With PBEsol, we obtain for a (11-20)-oriented surface of WC-type WN (film thickness 4.3 Å) a mean nearest-neighbour distance of 2.092 angstrom, a separation of the film's two opposite outermost atomic planes of 2.679 angstrom and a minimum interatomic distance of 2.067 angstrom.
With PBE0, we obtain for As substituting for Te in ordered MoS1.5Te0.5 in P3m1, no. 156 (site fraction 1/4) (remark: doubtful) a total spin moment per cell of 0.500 μB and a maximum site-projected spin moment of 0.082 μB.